| crystal | symmetry | case | functional | computed smallest direct gap [eV] | expt. |
|---|---|---|---|---|---|
| MgCdZn2S4 | #121 | - | LDA | 1.852 | - |
| Hg2ZnSSe2 | #156 | - | HSE | 0.309 | - |
| ZrPtSi | #216 | - | HSE | 2.513 | - |
| Zn2SiO4-III | Pnma | +1.5% shear strain between [001] and [010] | GGA-PBEsol | 2.736 | unstrained Zn2SiO4 (willemite, R-3): band gap = 5.4 eV |
| SnBr2I2 | #15 | - | revPBE0 | 3.888 | - |
| Sr3AsSb | #59 | - | evGW@r2SCAN | 1.436 | - |
| MgS2 | #205 | - | GW (G0W0@r2SCAN) | 4.487 | - |
| gallium nitride | - | uniaxial strain ∥ [1-100]: -1.2% | B3LYP | 3.546 | unstrained GaN (2H, P63mc): band gap = 3.4 eV |